DFT results

[r2SCAN+rVV10//rev-vdW-DF2] reaction Ni(dmap)* + H* → Ni* + Hdmap* on Ni(111), Hdmap: 1-dimethylamino-2-propanol, dmap: 1-dimethylamino-2-propoxide (remark: this method puts whole depositions too far uphill): reaction energy (each species adsorbed separately) = 1.44 eV
[rev-vdW-DF2] the reaction BHCl2* → BHCl* + Cl* on Mo(110) (remark: not checked against measurements): reaction energy (each species adsorbed separately) = -0.95 eV
[optB88-vdW//r2SCAN+rVV10] a-SiO2 slab with 4.1 surface OH per nm², reaction pyrrole → NC4H4* + H* (by N-H scission, opening one of the surface's Si-O bonds), in-plane cell area 1.45 nm² (remark: not checked against measurements; one patch of a glass that a learned potential made; the slab has a lower form): reaction energy (from the separated reactants to the adsorbed products) = -0.06 eV
[rev-vdW-DF2] CH2NH(ads) → CHNH(ads) + H(ads) on the Ru(10-11) surface (remark: not checked against measurements): reaction energy (each species adsorbed separately) = -0.53 eV
[r2SCAN+rVV10] H-covered Si(001)-(2×1) with unrebonded SB step edges, apart from the reacting sites, reaction SiH3* + H* → SiH2* + H2(g) (elimination from an adsorbed fragment; the group's H leaves with the other site's H) at two neighbouring atoms of a step's edge (Si-SiH3 and Si-H), in-plane supercell area 4.73 nm² (remark: not checked against measurements; other bonds change too; the path's product lies well above the lowest): reaction energy (to the separated products) = 2.23 eV, reaction energy (to the adsorbed products, before desorption) = 2.19 eV, desorption energy of the gaseous product = 0.03 eV
[r2SCAN+rVV10] (0001) surface of fluorinated α-Al2O3, 15.3 F atoms/nm², ligand transfer F* + SiCl4 → Cl* + SiFCl3, which hands Cl to a top Al atom (originally bonded to 3 O and 3 F; already with 1 Cl in place of as many F), 1.37 nm² slab cell (remark: not checked against measurements; a surface atom is also pulled from its site; the product has a lower form): reaction energy (from the separated reactants to the separated products) = 2.00 eV, desorption energy of the gaseous product = 0.43 eV
[rev-vdW-DF2] reaction of Ni(tmeda)Cl2* with Al(CH3)2* to form Ni(tmeda)Cl* and Al(CH3)2Cl* on Al/Ni-terminated NiAl(110), tmeda: tetramethylethylenediamine (remark: this method puts whole depositions too far uphill): reaction energy (each species adsorbed separately) = -1.15 eV
[r2SCAN+rVV10//rev-vdW-DF2] surface step WCl6* + SiI3* → WCl5* + SiClI3* on the silicon-terminated (112) face of tetragonal WSi2 (remark: this method puts whole depositions too far uphill; an adsorbate has partly split): reaction energy (each species adsorbed separately) = -0.13 eV
[RPBE//rev-vdW-DF2] elementary step Al(CH3)Cl* → Al(CH3)* + Cl* on the Al-terminated (110) surface of γ-TiAl (remark: this method puts whole depositions too far uphill): reaction energy (each species adsorbed separately) = 0.12 eV
[RPBE//rev-vdW-DF2] dissociation of adsorbed Rh(cyclo[CCHCHCHCH])(C2H4)2 into Rh(C2H4)2* and cyclo[CCHCHCHCH]* on Rh(211) (remark: this method puts whole depositions too far uphill; a pose with a barely broken bond is lower): reaction energy (each species adsorbed separately) = -0.04 eV
[rev-vdW-DF2] the reaction Al(CH3)* → Al* + CH3* on Al/Rh-terminated RhAl(110) (remark: this method puts whole depositions too far uphill): reaction energy (each species adsorbed separately) = 0.88 eV
[r2SCAN+rVV10//rev-vdW-DF2] BH2(ads) → BH(ads) + H(ads) on the W(110) surface (remark: not checked against measurements): reaction energy (each species adsorbed separately) = -0.06 eV
[HSE06-D3(BJ)//r2SCAN+rVV10] H-terminated Si(001)-(2×1) except at the reaction site, reaction Br* + H* → HBr(g) (recombinative desorption) at neighbouring atoms of two dimers in one row (Si-Br and Ge-H), in-plane supercell area 2.36 nm² (remark: not checked against measurements): reaction energy (to the separated products) = 3.00 eV
[rev-vdW-DF2] reaction Ni(CH2CHCH)(Cp)* → Ni(Cp)* + CH2CHCH* on Ni/Si-terminated NiSi(111) (remark: this method puts whole depositions too far uphill): reaction energy (each species adsorbed separately) = -0.68 eV
[rev-vdW-DF2] reaction Co(EtCp)2* → Co(cyclo[C(CHCH3)CHCHCHCH])(EtCp)* + H* on Co(0001) (remark: this method puts whole depositions too far uphill): reaction energy (each species adsorbed separately) = -0.74 eV
[optB88-vdW//rev-vdW-DF2] decomposition of surface-bound Ir(cyclo-CCH2CH2CHCHCH2CH2CH) to adsorbed Ir and adsorbed cyclo-CCH2CH2CHCHCH2CH2CH on iridium (211) (remark: this method puts whole depositions too far uphill): reaction energy (each species adsorbed separately) = 0.42 eV
[optB88-vdW//r2SCAN+rVV10] amorphous Si3N4 with 4.3 NH2 and 4.3 NH per 100 Å² of surface, reaction N-H* + Ru(PhEt)(Et-chd) → N-Ru(Et-chd)(PhEt·H)* (Ru(PhEt)(Et-chd) = (1-ethyl-1,4-cyclohexadiene)(ethylbenzene)ruthenium), in-plane cell area 1.16 nm² (remark: not checked against measurements; its edge-sharing tetrahedra may be unusually reactive; one patch of a glass that a learned potential made; the reference surface relaxed to a lower form; the slab has a lower form): reaction energy (from the separated reactants to the adsorbed products) = -0.04 eV
[optB88-vdW//rev-vdW-DF2] dissociation of Mo(CO)4* into Mo(CO)3* and CO* on Mo/N-terminated β-Mo2N(001) (remark: this method puts whole depositions too far uphill; a bond is so stretched that an adsorbate may be little more than its pieces; a ligand is bound by another atom than usual): reaction energy (each species adsorbed separately) = -0.12 eV
[r2SCAN+rVV10//rev-vdW-DF2] elementary step CH3CH* → CH3C* + H* at the Co/Si-terminated (100) surface of CoSi (remark: not checked against measurements; the slab's lower magnetic state isn't used): reaction energy (each species adsorbed separately) = 0.31 eV
[r2SCAN+rVV10] hydroxylated wurtzite ZnO(0001) with 5.6 bridging OH/nm², reaction OH* + MeSO3H → O3SMe* + H2O (surface group's replacement), in-plane supercell area 1.08 nm² (remark: not checked against measurements; the polar slab has an unscreened field; the product isn't quite the equation's): reaction energy (from the separated reactants to the separated products) = -1.71 eV, reaction energy (from the separated reactants to the adsorbed products, before desorption) = -2.95 eV, desorption energy of the gaseous product = 1.23 eV
[r2SCAN+rVV10] TiN (100), bare, reaction [C4H9S]* + MoF6 → F* + [C4H9S]MoF5* at a full inhibitor layer of butanethiol (bound by BuSH → C4H9S* + ½ H2; 5.6 per nm²), in-plane cell area 1.78 nm² (remark: not checked against measurements; in the adsorbed product the ligand only bridges to the surface; other bonds change too; the reference layer relaxed to a lower form): reaction energy (from the separated reactants to the adsorbed products) = -1.74 eV
[optB88-vdW//rev-vdW-DF2] *H2O → *OH + *H on Mo3Si(110) (Si-terminated) (remark: not checked against measurements): reaction energy (each species adsorbed separately) = -0.28 eV
[RPBE//r2SCAN+rVV10] hydroxylated monoclinic HfO2(001), with 7.6 bridging OH per nm², reaction O-H* + O-MoO2Cl* → (O)2MoO2* + HCl (later ligand exchange; following O-H* + MoO2Cl2 → O-MoO2Cl* + HCl; the grafted Mo is bonded to two O and one OH of the surface), 1.06 nm² cell (remark: not checked against measurements): reaction energy (to the separated products) = 0.95 eV, reaction energy (to the separated products, at the best site found) = 0.68 eV
[RPBE//rev-vdW-DF2] Al(C2H5)Cl2* → AlCl2* + C2H5* on Al/Sc-terminated Al3Sc(111) (remark: this method puts whole depositions too far uphill): reaction energy (each species adsorbed separately) = 0.21 eV
[rev-vdW-DF2] the reaction SiH3N(CH3)2* → SiH2N(CH3)2* + H* on Si-terminated Mo5Si3(110) (remark: not checked against measurements): reaction energy (each species adsorbed separately) = -0.70 eV
[optB88-vdW//rev-vdW-DF2] CH3NH2_ads → CH2NH2_ads + H_ads on silicon-terminated tetragonal MoSi2(112) (remark: not checked against measurements): reaction energy (each species adsorbed separately) = 0.02 eV
[r2SCAN+rVV10//rev-vdW-DF2] reaction TiF4* + SiH3* → TiF3* + SiH3F* on Si-terminated C49-TiSi2(021) (axes a < c < b) (remark: this method puts whole depositions too far uphill; the surface itself rearranges): reaction energy (each species adsorbed separately) = -0.24 eV
[optB88-vdW//rev-vdW-DF2] fragmentation SiCl3CH3(a) → CH3(a) + SiCl3(a) on (210)-oriented HfSi with silicon termination (axis convention b < c < a) (remark: not checked against measurements): reaction energy (each species adsorbed separately) = -0.59 eV
[r2SCAN+rVV10//rev-vdW-DF2] the reaction Ti(N(CH3)2)2Cl2* + Al(CH3)3* → Ti(N(CH3)2)2Cl* + Al(CH3)3Cl* on Al-terminated Al3Ti(110) (remark: this method puts whole depositions too far uphill): reaction energy (each species adsorbed separately) = 0.53 eV
[r2SCAN+rVV10] a-TiO2 slab with 4.1 surface OH per nm², reaction O-H* + Ti(NMe2)4 → O-Ti(NMe2)3* + HNMe2 (Ti(NMe2)4 = tetrakis(dimethylamido)titanium) at a full inhibitor layer of bis(dimethylamino)dimethylsilane (bound by SiMe2(NMe2)2 + H* → SiC4H12N* + C2H7N; 2.0 per nm²), less one molecule per cell,, in-plane cell area 1.46 nm² (remark: not checked against measurements; one patch of a glass that a learned potential made): reaction energy (from the separated reactants to the adsorbed products) = -1.66 eV, reaction energy (from the separated reactants to the separated products) = -1.04 eV
[optB88-vdW//r2SCAN+rVV10] bare Cu(111), reaction HfCp2Me2 → HfC11H13* + CH3* (HfCp2Me2 = bis(cyclopentadienyl)dimethylhafnium), 0.88 nm² cell (remark: not checked against measurements): reaction energy (from the separated reactants to the adsorbed products) = -0.57 eV
[r2SCAN+rVV10//rev-vdW-DF2] the reaction CH2N(C)CH2* → CH2NC* + CH2* on Ni-terminated δ-Ni2Si(100) (axes b < a < c) (remark: not checked against measurements): reaction energy (each species adsorbed separately) = -0.29 eV